Computed values

* germanium monotelluride [R3m, no. 160], polar rhombohedral structure, shear along [-12-10] on (10-11), other stresses fully relaxed: r²SCAN strain normal to the plane (at 5.7% shear strain) -0.3 %
* interfacial diffusion of Al at the Ru(0001)/TiN(111) coincidence interface with Ti-terminated TiN, coincidence-site match of 16:13 surface cells, θ = 13.9°, TiN strain 0.3%, 0.3%: RPBE (remark: the same calculation in r2SCAN missed its lab check; an idealized interface) migration barrier of the pair of substitutional Al and a vacancy on Ru sites (along [2-1-10]) 1.96 eV, migration barrier of the pair of substitutional Al and a vacancy on Ru sites (along [01-10]) 1.96 eV
* reaction SiH2I2* → SiHI2* + H* on Si-terminated tetragonal MoSi2(112) precovered with 3.6 (Cp) per nm², A = 1.65 nm²: r2SCAN+rVV10//rev-vdW-DF2 (remark: the same calculation in rev-vdW-DF2 missed its lab check on clean surfaces' barriers; the layer rearranges into a higher form than its reference, and a lower one may exist; the search may have missed a lower arrangement of the layer; the barrier may be too low, as DFT didn't follow the whole path) activation barrier from the adsorbed reactant 1.47 eV, reverse activation barrier from the separately adsorbed products 1.36 eV, energy of the transition state relative to the gas-phase reactant 1.04 eV
* low-density non-crystalline InGaZnO₄ (mass density 5.53 g/cm³), O atom (neighbours Ga at 1.85 Å (which has 4 O), Zn at 2.06 Å (5 O), In at 2.18 Å (5 O); 1.74 Å from the defect) at an O vacancy (charge +2; the missing O was bonded to 2 In and 2 Zn; nearest metals In at 2.0 Å, Zn at 2.5 Å, In at 2.6 Å, Zn at 3.1 Å and Zn at 3.3 Å), 1 eV smearing, energy calibration from the experimental ZnO peak position: r2SCAN with half a core hole (remark: such values missed their lab check; a learned potential made the glass; includes a lasting rearrangement of the glass) onset of the O K-edge absorption (where the cross-section reaches 0.25 Mb) 531.46 eV, centroid of the O K-edge absorption (over 528 to 548 eV) 538.43 eV, peak energy of the O K-edge absorption (1st of 3 peaks) 534.2 eV, peak energy of the O K-edge absorption (2nd of 3 peaks) 540.0 eV, peak energy of the O K-edge absorption (3rd of 3 peaks) 543.6 eV
* Ta₄N₅ [I4/m, no. 87], dissolved Sb, chemical-potential range limited by precipitation of the pure elements or by vacancies forming spontaneously, without other compounds as competing phases: r²SCAN (remark: not checked against measurements; a lower, disordered structure isn't counted; a lower resting form isn't counted; this route is in doubt) equilibrium activation energy of diffusion as an interstitial, from its most stable site (Ta-rich) 5.59 eV, equilibrium activation energy of diffusion as an interstitial, from its most stable site (N-rich) 6.60 eV
* a-InGaZnO (In:Ga:Zn = 3:1:1), In atom (bonded to 6 O; 3.66 Å from the defect) at an O vacancy with one H 2.9 Å away (charge -1; as H on metal; the missing O was bonded to 2 In, 1 Ga and 1 Zn; the metals nearest to the vacant site are Ga at 1.4 Å, In at 2.0 Å, In at 2.2 Å, Zn at 2.4 Å and Ga at 3.2 Å): r²SCAN (remark: not checked against measurements; a learned potential made the glass; the structure isn't a minimum in HSE06; it may ionize in a larger cell; metals trap two of the electrons, and in HSE06 such forms are almost never as stable as charge +1; without the cell's charged background, about 0.2 eV higher per unit of positive charge; with the core hole its sign may differ) initial-state In 1s binding-energy shift (relative to its element's mean in the defect-free film) -0.22 eV, initial-state In 1s binding-energy shift (relative to the same atom without the defect) 0.01 eV
* non-crystalline Ga-Zn oxide of metal composition Ga:Zn = 5:1, O atom (neighbours Ga at 1.87 Å (which has 4 O), Ga at 1.87 Å (4 O), Zn at 1.97 Å (4 O); 2.53 Å from the defect) at an O vacancy (charge 0; the missing O was bonded to 2 Ga and 1 Zn; nearest metals Ga at 1.4 Å, Ga at 1.6 Å, Zn at 2.3 Å, Ga at 2.8 Å and Ga at 3.2 Å), 1 eV smearing, energy calibration from the experimental ZnO peak position: r2SCAN with a full core hole (remark: not checked against measurements; a learned potential made the glass) peak cross-section of the O K-edge absorption (1st of 2 peaks) 1.34 Mb, peak cross-section of the O K-edge absorption (2nd of 2 peaks) 0.36 Mb
* monoclinic HfO2 [P21/c], Sc on Hf's site next to Ta on Hf's site, charge -1, spin 1/2, about C1 symmetry, nucleus: Hf with 7 O at 2.04 to 2.24 Å, 3.42 Å from the atom with the most spin: PBEsol on HSE06 geometries (remark: hardly checked against measurements for such a metal; the isotropic part lacks core polarization) isotropic ¹⁷⁷Hf hyperfine coupling a 23.6 MHz, axial ¹⁷⁷Hf hyperfine coupling b (A∥ = a + 2b) -0.44 MHz
* gaseous V(NtBu)Cl2, name: (tert-butylimido)dichlorovanadium: ωB97M-V//ωB97X-D3(BJ) (remark: not checked against measurements) adiabatic ionization energy 8.71 eV
* hydroxylated (111) surface of bixbyite-type In₂O₃ with a bridging OH coverage of 3.4 nm⁻², O atom (bonded to C, and to In of the surface) of intact adsorbed HCOOH, areal coverage of 0.56 per square nanometer: HSE06 ΔSCF on r2SCAN+rVV10 geometries (remark: not checked against measurements; at best metastable, as a reacted form is lower) core-level O 1s binding-energy shift (relative to O bonded to C in gaseous HCOOH) -3.84 eV
* Si₄O₅N₂ film on the Si(001) substrate, Si atom (bonded to 2 N at 1.80 to 1.88 Å and 2 Si at 2.40 to 2.51 Å; 1.6 Å from the defect's centre; 1.5 Å into the amorphous Si4O5N2 from the interface) at an N vacancy (charge 0; spin moment 1 μB; 1.6 Å into the amorphous Si4O5N2 from the interface) in a stack: PBEsol ΔSCF on HSE06 geometries (remark: atoms' shifts narrowly missed their lab check; one small model of the interface; the carrier is trapped on other atoms nearby; the frozen core made Si's shifts 12% too large in test molecules; includes this model's interface dipole) initial-state part of the Si 2p shift (relative to the mean line inside the Si without the defect) 1.45 eV, final-state (screening) part of the Si 2p shift (relative to the mean line inside the Si without the defect) 0.63 eV
* α-cristobalite SiO2(101) with 4.9 single silanols per nm², N atom (in C4H12NO3Si; bonded to 2 C and Si; accepting an H bond from O) of the adsorbed product of the step O-SiH2(NEt2)* + O3 → O-SiH(NEt2)(OOOH)* (earlier: SiH2(NEt2)2 binds at O-H and loses NEt2 as HNEt2), coverage 0.61 per nm²: HSE06 ΔSCF on r2SCAN+rVV10 geometries (remark: not checked against measurements; the product may have lower forms) core-level N 1s binding-energy shift (relative to N bonded to 2 C and Si in gaseous SiH2(NEt2)2) 0.88 eV
* the gas-phase silylation Ni(CH2CHCH2)Cp + Si2Cl6 → Ni(SiCl3)Cp + SiCl3CH2CHCH2: PBE0-D3(BJ)//ωB97X-D3(BJ) (remark: not checked against measurements; a far lower saddle may exist) transition-state enthalpy at 298 K (relative to the separated reactants, singlet path, step 1 of 2) 122.0 kJ/mol
* O vacancy in the near-interface region of amorphous Al₂O₃ on a single WSe₂ layer, 3-coordinated site (all Al) in amorphous Al₂O₃, 4.8 Å away from interface 1: r2SCAN+rVV10 (remark: one site in one model; includes a wider rearrangement of the stack; a lower structure may be missing; the same calculation in HSE06 missed its lab check) transition level above valence band of monolayer WSe2 (+2/0) 0.88 eV
* Si-site P complexed with H in the vicinity of the interface between SiO₂ and basal-plane 4H-SiC, 4H-SiC(0001) Si-face/SiO₂, interface no. 1, 3.2 Å on the semiconductor side: TASK (remark: one site in one model; the passivant doesn't stay bonded at the defect; the same calculation in HSE06 missed its lab check) transition level above valence band of 4H-SiC (+2/0) 1.06 eV
* nitrogen-doped t-ZrO₂ (P42/nmc), anion-site dopant fraction 3.12%, compensating oxygen-vacancy fraction 1.56% of O sites, clamping: polar-phase (111) plane at 0% biaxial strain, orientation: lowest in energy for this phase, cell: Zr₃₂O₆₁N₂: LDA (remark: the same calculation in r2SCAN+rVV10 missed its lab check) energy relative to the polar Pca21 film -3.9 meV per formula unit
* cobalt disilicide [Fm-3m, no. 225], iron diffusing interstitially: RPBE on r2SCAN geometries (remark: not checked against measurements) migration barrier (in all three dimensions) 2.72 eV, solution energy at the highest saddle (against bulk Fe) 2.13 eV
* fragmentation of surface-bound Mo(NH₃)(CO)₄ into surface-bound Mo(CO)₄ and NH₃ on the (001) face of beta-Mo₂N terminated by molybdenum and nitrogen: optB88-vdW//rev-vdW-DF2 (remark: the same calculation in rev-vdW-DF2 missed its lab check; only an estimate, as no saddle converged) activation barrier from the adsorbed reactant 0.56 eV
* transition-state structure for P diffusing into IrSi(011) (Si termination), b < a < c, P coverage 1.3 nm⁻², between the lowest-energy site at depth ≤ 2.15 Å and that at 2.15–4.3 Å: rev-vdW-DF2 (remark: a whole plane shifted sideways, so it may depend on the slab's size; the saddle leads to a state with a displaced host atom) height of P above the clean surface's top atoms -2.49 Å, distance from P to the nearest Ir 2.16 Å, distance from P to the nearest Si 2.47 Å, Bader charge of P 0.12 e
* gas-phase dissociative electron attachment e⁻ + MoCl2(NCMe)2 → MoCl(NCMe)2 + Cl⁻, NCMe: acetonitrile: PBE0-D3(BJ)//ωB97X-D3(BJ) (remark: not checked against measurements) thermochemical threshold energy at 0 K -0.62 eV
* interstitial O near the interface of monoclinic HfO2(001) on amorphous SiO2, 2.3 Å into the monoclinic HfO2 from interface 2, bonded to 3 Hf at charge 0, bonded to 3 Hf at charge -2: HSE06 (remark: one site in one model; a metastable level; the defect moves or rebonds away from this site; its depth differs with its charge; this method missed its lab check) transition level above valence band of monoclinic HfO2 (-1/-2) 1.98 eV, transition level below conduction band of monoclinic HfO2 (-1/-2) 3.70 eV, transition level above valence band of amorphous SiO2 (-1/-2) 2.58 eV, transition level below conduction band of amorphous SiO2 (-1/-2) 4.90 eV
* gaseous CdF, name: cadmium monofluoride: binary-encounter-Bethe (BEB) theory on G0W0 levels//ωB97X-D3(BJ) (remark: not checked against measurements) electron-impact ionization rate coefficient (Maxwellian electrons, kT = 2 eV) 1.8e-16 m³/s, electron-impact ionization rate coefficient (Maxwellian electrons, kT = 3 eV) 1.3e-15 m³/s, electron-impact ionization rate coefficient (Maxwellian electrons, kT = 5 eV) 7.5e-15 m³/s, electron-impact ionization rate coefficient (Maxwellian electrons, kT = 10 eV) 3.8e-14 m³/s
* 4H-SiC [P63mc], Si on C's site next to interstitial C, 4H polytype, charge +1, spin 1/2, on the quasi-cubic site of C, about Cs symmetry, nucleus: Si with 3 C at 1.85 to 1.87 Å and 1 Si at 2.18 Å, 2.93 Å from the atom with the most spin, mean of 2 alike: PBEsol on HSE06 geometries (remark: this charge is never the stable one; the isotropic part lacks core polarization) isotropic ²⁹Si hyperfine coupling a -57.0 MHz, axial ²⁹Si hyperfine coupling b (A∥ = a + 2b) -6.77 MHz
* Si₂H₆(ads) → SiH₃SiH₂(ads) + H(ads) on Ru(0001) at a Cl precoverage of 5.9 nm⁻², A = 1.02 nm²: RPBE//rev-vdW-DF2 (remark: not checked against measurements; an adsorbate has partly split; it may split as it lands) reaction energy (each species adsorbed separately) -0.51 eV
* aqueous cleavage of the Si-C bond of Si(OH)₂F-CH₂SiH₃ (a cluster model of SiC or SiCO) by two HF molecules, associative route in 1 M pre-associated etchant with 3 extra explicit solvent waters: ωB97M-V/C-PCM//B3LYP-D4 (remark: this method missed its lab check) Gibbs energy of the product complex relative to the separated reactants (25 °C) -67.1 kJ/mol
* reaction Rh(hfac)(CO)2(g) + 5/2 H2(g) + 5 O2(g) → Rh(s) + 7 CO2(g) + 6 HF(g), hfac: hexafluoroacetylacetonate: RPBE//rev-vdW-DF2 (remark: this method missed its lab check, putting depositions too far uphill) electronic reaction energy -25.01 eV, reaction free energy with each gas at 1 bar (200 °C) -27.75 eV, reaction free energy with each gas at 1 bar (300 °C) -28.38 eV, reaction free energy with each gas at 1 bar (400 °C) -29.01 eV
* H interstitial close to the Si(001)/SiO₂ interface, in a-SiO₂, 0.6 Å from interface 1, bonded to 2 Si when q = +1 and to 1 Si when q = -1, E_F − E_VBM(Si) = 0, H₂ molecular reference: r²SCAN (remark: one site in one model; not checked against measurements) formation energy (charge -1) 1.81 eV
* the reaction TiI4* → TiI3* + I* on Al-terminated γ-TiAl(110) precovered with 17.5 Al per nm², 1.37 nm² cell: harmonic transition-state theory on optB88-vdW//rev-vdW-DF2 (remark: the same calculation in rev-vdW-DF2 missed its lab check on clean surfaces' barriers; may be too fast, as any rise to the separated fragments isn't counted; DFT didn't follow the whole path) log10 of the reaction probability per collision from the gas (300 °C) 0.0
* gas-phase dissociative electron attachment e⁻ + Te(NH2)(OtBu) → Te(OtBu) + NH2⁻: r2SCAN-D4//ωB97X-D3(BJ) (remark: not checked against measurements) thermochemical threshold energy at 0 K 1.71 eV
* the product complex of the gas-phase ligand exchange GeCl4 + Ga(CH3)3 → GeCl3CH3 + Ga(CH3)2Cl, singlet: ωB97X-D3(BJ) entropy at 298 K and 1 bar relative to the separated reactants -144.1 J/(mol K), Cl-Ga distance (additional bond between the two reactants) 2.72 Å, Cl-Ga Mayer bond order (additional bond between the two reactants) 0.19, total Hirshfeld charge on the first reactant's atoms -0.14 e
* the aqueous oxidation of the Si-H bond of Si(GeH3)3-H (a cluster model of SiGe) by peracetic acid with HF, 3 further explicit waters, etchant at 1 mol/L, its parts already together, one-step oxidation: PBE0-D3(BJ)/SMD//B3LYP-D4 (remark: this method missed its lab check) Gibbs energy of the reactant complex relative to the separated reactants (25 °C) 14.1 kJ/mol, Gibbs energy of the transition state relative to the separated reactants (Si-O forms, H-O forms, Si-H breaks, O-O breaks and 4 H transfers, 25 °C) 116.8 kJ/mol, Gibbs energy of the product complex relative to the separated reactants (25 °C) -384.0 kJ/mol
* SiHCl₂ adsorbed on a silicon-terminated NbSi₂(10-12) slab precovered with 16.3 fluorine atoms per nm², A = 1.53 nm²: RPBE//rev-vdW-DF2 (remark: the same calculation in rev-vdW-DF2 missed its lab check on clean surfaces; the surface itself rearranges; the layer rearranges into a higher form than its reference, and a lower one may exist; an adsorbed state may be short-lived; the layer has a lower arrangement that the search missed; may include a further rebuilding of the surface) formation energy (against HCl(g), SiH4(g) and H2(g)) 0.33 eV, change in adsorption energy from the clean surface (positive if weaker) 1.88 eV